First-principles data

4H-SiC (space group P63mc), C on Si's site next to a vacancy of Si, on the hexagonal site of Si and the hexagonal site of Si, net spin 1 μB at charge +1 and 0 μB at charge 0 by DD-r2SCAN (remark: the same atoms are lower as another defect; may be a broken-symmetry spin state; the spin is unsure; from an extrapolated curve; such barriers missed their lab check, and real ones can be far lower) -> height of the crossing point above the initial-state minimum in the configuration coordinate diagram, electron capture at q = +1 0.70 eV